When RuBeSi (space group Fdd2) (start: r²SCAN) is calculated with G0W0 from r2SCAN, the minimum over k of E_c(k) − E_v(k) in r2SCAN-based G0W0 is 1.58 eV and the G₀W₀/r²SCAN gap difference E_g(direct) − E_g(fundamental) is 0.39 eV.
When wurtzite Ge0.5Si0.5 (space group No. 186) (start: r²SCAN) is calculated with G0W0 from r2SCAN, the minimum over k of E_c(k) − E_v(k) in r2SCAN-based G0W0 is 1.21 eV and the G₀W₀/r²SCAN gap difference E_g(direct) − E_g(fundamental) is 0.10 eV.
When KYSnS4 (space group No. 2) (start: r²SCAN) is calculated with G0W0 from r2SCAN, the minimum over k of E_c(k) − E_v(k) in r2SCAN-based G0W0 is 3.38 eV and the G₀W₀/r²SCAN gap difference E_g(direct) − E_g(fundamental) is 0.18 eV.
When ZnAl4ON4 (space group No. 186) is calculated with G0W0 from r2SCAN, the minimum over k of E_c(k) − E_v(k) in r2SCAN-based G0W0 is 5.27 eV and the G₀W₀/r²SCAN gap difference E_g(direct) − E_g(fundamental) is 0.00 eV.
When KNaS (space group No. 62) is calculated with G0W0 from r2SCAN, the minimum over k of E_c(k) − E_v(k) in r2SCAN-based G0W0 is 4.67 eV and the G₀W₀/r²SCAN gap difference E_g(direct) − E_g(fundamental) is 0.00 eV.